| Crystal | Symmetry | Theory | Volume [Å³ per atom] |
|---|---|---|---|
| RbPbCuCl5 | C2/c, No. 15 | r2SCAN+U+rVV10 | 30.3 |